First-principles data

Within WC, AgSr2O2I (space group R-3m) is found to have a conduction-band effective mass of 0.55 m_0. Within PBEsol, zinc hexafluorotitanate (space group Fm-3m) (remark: doubtful) is found to have a conduction-band effective mass of 6.58 m_0. Within LAK, double perovskite strontium aluminum niobate ((001) biaxial strain, ε_∥ = +3%, ε_⊥ = 0) (remark: doubtful) is found to have a conduction-band effective mass of 1.07 m_0. Al2ScLaO6 (space group P4/mmm) was studied in AM05, where its conduction-band effective mass equals 0.71 m_0. Bi2Sb4Se9 (space group P-1) was studied in r2SCAN+D3(BJ), where its conduction-band effective mass equals 0.14 m_0. Ga2AuAgO4 (space group C2) was studied in MGGAC, where its conduction-band effective mass equals 0.49 m_0. Within r2SCAN+D4, C2N2S2Se (space group Pnma) is found to have a conduction-band effective mass of 0.79 m_0. Ta2ScLuO8 (space group P2) ((100) biaxial strain, ε_∥ = +1.5%, ε_⊥ = 0) was studied in PBEsol (remark: doubtful), where its conduction-band effective mass equals 2.18 m_0. Within rVV10, C6HF2N3O6 (space group C2) (at 1.5 GPa) is found to have a conduction-band effective mass of 4.32 m_0. NiSr2F6 (space group P-3m1) was studied in r2SCAN (remark: doubtful), where its conduction-band effective mass equals 4.91 m_0. Within r2SCAN+D3(BJ), perfluoropentacene (space group P21/c) (under biaxial strain of -1% in the (010) plane) is found to have a conduction-band effective mass of 2.27 m_0. Within PBEsol, PtMg2O4 (space group Cmmm) (remark: doubtful) is found to have a conduction-band effective mass of 0.75 m_0. Within rVV10, C6H8Al2O4 (space group P-1) is found to have a conduction-band effective mass of 0.83 m_0. SrKSb (space group P4/nmm) was studied in PBEsol, where its conduction-band effective mass equals 0.22 m_0. Ba2PbAsBi (space group Cmc21) was studied in EV93 (remark: doubtful: the gap is so narrow that the bands may be inverted), where its conduction-band effective mass equals 1.26 m_0. NaK2NF6 (space group Fm-3m) was studied in PBEsol, where its conduction-band effective mass equals 1.40 m_0.